[HSE06 hybrid DFT] (1 1 0) ordered TaW₀.₈Mo₀.₂ surface [P4/mmm], 9.1 Å film: calculated E_g = 0.0 eV
[optB88-vdW] (112̄0) La₂GaAl₂Ge surface [P6̄m2], 6.5 Å film: E_vac − E_F = 3.5 eV